Computed values

We ran harmonic transition-state theory on r2SCAN+rVV10//rev-vdW-DF2 on the reaction Mo((CH3)3CNH)(NH2)* + H* → Mo(NH2)* + (CH3)3CNH2* on Mo/N-terminated β-Mo2N(001) (remark: the same calculation in rev-vdW-DF2 missed its lab check on barriers; the program warned about an electronic state; only an estimate, as no saddle converged) and found that its log10 of the forward rate constant in s⁻¹ at 200 °C, per site at unit coverages is -7.3, its log10 of the forward rate constant in s⁻¹ at 300 °C, per site at unit coverages is -3.7 and its log10 of the forward rate constant in s⁻¹ at 400 °C, per site at unit coverages is -1.2.

We ran harmonic transition-state theory on r2SCAN+rVV10//rev-vdW-DF2 on the reaction AlCl3I* → AlCl3* + I* on Al-terminated θ-CuAl2(001) (remark: the same calculation in rev-vdW-DF2 missed its lab check on barriers) and found that its log10(k_f/s⁻¹) at 200 °C is 12.3, its log10(k_f/s⁻¹) at 300 °C is 12.2, its log10(k_f/s⁻¹) at 400 °C is 12.2 and its log10(k_rev/s⁻¹) at 300 °C, per site at unit coverages is 10.0.

We ran harmonic transition-state theory on optB88-vdW//rev-vdW-DF2 on the reaction Al(acac)(CH3)* → Al(CH3)* + acac* on Ni(111) (acac: acetylacetonate) (remark: the same calculation in rev-vdW-DF2 missed its lab check on barriers) and found that its log10(k_f/s⁻¹) at 200 °C is 0.9, its log10(k_f/s⁻¹) at 300 °C is 3.0, its log10(k_f/s⁻¹) at 400 °C is 4.6 and its log10(k_rev/s⁻¹) at 300 °C, per site at unit coverages is 11.2.

When the reaction SiHF3* → SiF3* + H* on Rh(211) is calculated with harmonic transition-state theory on r2SCAN+rVV10//rev-vdW-DF2 (remark: the same calculation in rev-vdW-DF2 missed its lab check on barriers; the path may rise further; it probably has a faster way to split; only an estimate, as no saddle converged; the slab's lower magnetic state isn't used), the log10(k_f/s⁻¹) at 200 °C is 11.4, the log10(k_f/s⁻¹) at 300 °C is 11.6, the log10(k_f/s⁻¹) at 400 °C is 11.7, the log10(k_rev/s⁻¹) at 300 °C, per site at unit coverages is -2.7 and the log10 γ at 300 °C, γ = reaction probability per gas-surface collision is -0.7.

When SiClI3_ads → SiI3_ads + Cl_ads on silicon-terminated TaSi2(10-12) is calculated with harmonic transition-state theory on r2SCAN+rVV10//rev-vdW-DF2 (remark: the same calculation in rev-vdW-DF2 missed its lab check on barriers; the path may rise further; only an estimate, as no saddle converged; further bonds break past the saddle), the log10(k_f/s⁻¹) at 200 °C is 9.5, the log10(k_f/s⁻¹) at 300 °C is 10.0, the log10(k_f/s⁻¹) at 400 °C is 10.4, the log10(k_rev/s⁻¹) at 300 °C, per site at unit coverages is -2.5 and the log10 γ at 300 °C, γ = reaction probability per gas-surface collision is -1.6.

When RuO4* → RuO3* + O* on Ru(0001) already carrying 7.9 × 10¹⁴ CO/cm² (cell cross-section 1.02 nm^2) is calculated with harmonic transition-state theory on optB88-vdW//rev-vdW-DF2 (remark: the same calculation in rev-vdW-DF2 missed its lab check on clean surfaces' barriers; a bond is so stretched that an adsorbate may be little more than its pieces; an adsorbed state may be short-lived; it may split as it lands; a ligand has nearly left the adsorbed molecule), the log10(k_f/s⁻¹) at 200 °C is 13.0, the log10(k_f/s⁻¹) at 300 °C is 13.1 and the log10(k_f/s⁻¹) at 400 °C is 13.1.

We ran harmonic transition-state theory on r2SCAN+rVV10//rev-vdW-DF2 on the reaction Ti(CH3)2(Cp)* → Ti(CH3)(Cp)* + CH3* on Si-terminated C49-TiSi2(021) (axes a < c < b) (remark: the same calculation in rev-vdW-DF2 missed its lab check on barriers) and found that its log10(k_f/s⁻¹) at 200 °C is 4.1, its log10(k_f/s⁻¹) at 300 °C is 5.6, its log10(k_f/s⁻¹) at 400 °C is 6.6 and its log10(k_rev/s⁻¹) at 300 °C, per site at unit coverages is -5.4.

We ran harmonic transition-state theory on RPBE//rev-vdW-DF2 on the reaction NH* → H* + N* on Si-terminated Mo3Si(110) and found that its log10(k_f/s⁻¹) at 200 °C is -0.3, its log10(k_f/s⁻¹) at 300 °C is 2.1, its log10(k_f/s⁻¹) at 400 °C is 3.8 and its log10(k_rev/s⁻¹) at 300 °C, per site at unit coverages is 8.2.